Calculated properties

1. Sc4PdCu2Ga (R-3m), +1% biaxial strain in the (11-20) plane: PBEsol average volume per atom 17 A^3/atom
2. MnGe4Se5 (Immm): r²SCAN average volume per atom 22 A^3/atom
3. Zr2S3 (C2/m): SCAN average volume per atom 20 A^3/atom
4. Cs3NaTe4 (Immm), +1.6% uniaxial strain along [001]: r²SCAN average volume per atom 50 A^3/atom
5. PtV2S6 (C2/m): rVV10 average volume per atom 18 A^3/atom
6. C11b Cr2Al (I4/mmm), -1% uniaxial strain along [100]: PBEsol average volume per atom 12 A^3/atom
7. molybdenum(IV) selenide (C2/m), at 1 GPa: r2SCAN+rVV10 average volume per atom 20 A^3/atom
8. VSSe (P6_3mc): rev-vdW-DF2 (remark: not the ground state; doubtful) average volume per atom 18 A^3/atom
9. Mg3Cd2Zn3O8 (Cm), at 12 GPa: WC average volume per atom 12 A^3/atom
10. Fe2Al2Si (P-3m1): MACE-MPA-0 (machine-learned potential) average volume per atom 13 A^3/atom
11. BaPd2Ga (Pmmn): HSE06 average volume per atom 24 A^3/atom
12. AgTiSnS4 (Imma), -1% uniaxial strain along [001]: PET-OMAD-S (machine-learned potential) average volume per atom 21 A^3/atom
13. Li2MgI4 (P-1): PBEsol average volume per atom 29 A^3/atom
14. Ti4CrN4 (I4/m): BEEF-vdW average volume per atom 10 A^3/atom
15. Ga4BN4As (R3m), at 1 GPa: r²SCAN average volume per atom 13 A^3/atom
16. MnCr2SiSe6 (R3), -2% biaxial strain in the (0001) plane: PBEsol average volume per atom 19 A^3/atom
17. BaCaTi2O6 (Pmm2): HSE06 average volume per atom 12 A^3/atom
18. Ca4NiO6 (R-3c): r²SCAN average volume per atom 12 A^3/atom
19. Ti2FeCo2 (Immm): SevenNet-l3i5 (machine-learned potential) average volume per atom 14 A^3/atom
20. TiWMoSe6 (P3m1): GFN1-xTB (tight binding) (remark: doubtful: it relaxed to a cell whose proportions differ from the given one's by over 8%) average volume per atom 19 A^3/atom
21. Mn2HgC (R-3m): PBEsol average volume per atom 12 A^3/atom
22. Hf6SnBi2 (P-6): r²SCAN average volume per atom 23 A^3/atom
23. CaMgAg2Al2 (P-3m1): SevenNet-0 (machine-learned potential) (remark: doubtful: it relaxed to a cell whose proportions differ from the given one's by over 8%) average volume per atom 21 A^3/atom
24. Zn2Si2PSb2As (C2), +3% biaxial strain in the (001) plane: HSE06 average volume per atom 25 A^3/atom